Simulation summary

formula; symmetry; method; electron-phonon resistivity at 300 K [micro-ohm cm]
LaAgAl3; I4mm, tetragonal; DFT (r2SCAN); 18.3
ordered MgNiGa1.5Al0.5; Cm, monoclinic; DFT (r2SCAN); 10.8
Y3As2Te; P-3m1, trigonal; DFT-PBEsol; 18.8
BaCuSn2; Cmcm; DFT-PBEsol; 33.7
YPd5Be2; I4/mmm; DFT (r2SCAN); 15.4
AcPtSi3; I4mm, tetragonal; DFT (r2SCAN); 17.9
LaAl; Cmcm, orthorhombic; DFT-PBEsol; 50.7
YPd2Si2; I4/mmm, tetragonal; DFT (r2SCAN); 14.3